crystal; symmetry; case; method; remark; result
rhombohedral In2S; R-3m; -; r2SCAN+rVV10; -; bulk modulus 42 GPa
tetragonal AgCuInGaTe4; I-4; -; AMSET (on r2SCAN's bands); -; "mobility of electrons in the photodiode 3135.6 cm²/(V s); mobility of holes in the photodiode 147.3 cm²/(V s)"
monoclinic InSb3Se6; P21/m; (10-3) surface; r2SCAN+rVV10; -; surface energy 0.3 J/m2
tetragonal CaZnAl3; I4mm; -; r²SCAN; -; net moment 0.0 μB/atom
MgZn2-type KNa2; -; (10-10) surface; r²SCAN; -; work function 2.4 eV
tetragonal LiCuO; I4/mmm; -; perturbation theory (r2SCAN); -; electronic permittivity, as AMSET was given it 5.5
tetragonal MgGa2SiN4; I-42m; -; r2SCAN+rVV10; -; "lowest optical vibration at Γ 213 cm⁻¹; highest vibration at Γ, with the longitudinal shift 927 cm⁻¹; mean frequency of the polar vibrations 520 cm⁻¹"
cubic In2Ti2O7; Fd-3m; -; r2SCAN+U; -; net moment 0.0 μB/atom
cubic ZnBe3Te4; P-43m; -; HSE; -; "computed least direct gap 2.64 eV; density 5.22 g/cm³; energy above competing phases 23 meV/atom"
trigonal ordered Cd0.25Zn0.75O; P3m1; -; r²SCAN; -; "lattice thermal conductivity along a at 300 K by the Boltzmann equation in r2SCAN 15.33 W/(m K); lattice thermal conductivity along b at 300 K by the Boltzmann equation in r2SCAN 15.33 W/(m K); lattice thermal conductivity along c at 300 K by the Boltzmann equation in r2SCAN 7.17 W/(m K); free path beyond which half of the heat is carried at 300 K by the Boltzmann equation in r2SCAN 29.8 nm; mean lattice thermal conductivity with one isotope of each element at 300 K by the Boltzmann equation in r2SCAN 13.37 W/(m K); share of the heat-carrying phonons' scattering that is by four-phonon collisions at 300 K by the Boltzmann equation in r2SCAN 16.0 %"
orthorhombic Zr3GaN; Cmcm; -; r²SCAN; -; phonon-limited resistivity at 300 K 33 μΩ cm
triclinic Ag2HgGeTeS3; P1; (100) surface; r2SCAN+rVV10; may be polar; surface energy 0.5 J/m2
ZrRhCu; Cmcm; (021) surface; GGA-PBEsol; -; surface energy 1.9 J/m2
orthorhombic ScTe5; Cmcm; -; r2SCAN+rVV10; -; bulk modulus 24 GPa
orthorhombic Tb2Te3; Fddd; -; r²SCAN; -; energy of formation -1.7 eV/atom
Ti3Al2O; P4132; -; r2SCAN, at 300 K with vibrations; -; volume at 300 K with vibrations by r2SCAN 13.75 Å³ per atom